ilmenite-type MnGeO$_{3}$, 15 GPa / DFT-PBEsol / effective mass of electrons 0.35 m_e
ordered Hf$_{0.5}$Zr$_{0.5}$O$_{2}$ [I4$_{1}$/a, no. 88], +1% uniaxial deformation along [001] / DFT-r2SCAN / effective mass of electrons 0.93 m_e
cubic SrSnO$_{3}$ [Pm$\bar{3}$m, no. 221], 16 GPa / DFT (LDA) / effective mass of electrons 0.25 m_e
HfZrSe4, sheet, +3% uniaxial strain along a shortest lattice vector / DFT (LDA) / effective mass of electrons 0.29 m_e
Pb$_{2}$HfSnO$_{6}$ [I4mm, no. 107] / DFT-r2SCAN / effective mass of electrons 0.32 m_e
ordered Hf$_{0.25}$Zr$_{0.75}$S$_{2}$ [Amm2, no. 38] / DFT-PBE / effective mass of electrons 0.19 m_e
Al$_{3}$InSb$_{2}$As$_{2}$ [Pmm2, no. 25] / PBE+D3 / effective mass of electrons 0.07 m_e
cubic PbHfO$_{3}$ [Pm$\bar{3}$m, no. 221], 6 GPa / DFT (LDA) / effective mass of electrons 0.26 m_e